First-principles data

[RPBE on rescaled r²SCAN geometries] cubic WN (Pm-3m), V_N–S complex, S next to 4 W and 8 N (remark: not checked against measurements; the lowest interstitial has a host atom off its site, which may take a high barrier to reach; in the undisturbed crystal it would dissolve less, bind to vacancies more strongly and perhaps move faster): binding energy of interstitial S to the vacancy (positive if they attract, without zero-point energy) = 3.38 eV, binding energy of interstitial S to the vacancy (positive if they attract, with zero-point energy from r2SCAN) = 3.37 eV
[HSE] H interstitial near the Si(001) interface with Si₃N₄, 1.5 Å into the amorphous Si3N4 from interface 2, bonded to 1 N at charge +1, bonded to 1 Si at charge -1 (remark: one site in one model; shallow levels aren't counted): stable charge across the gap of Si = 1 e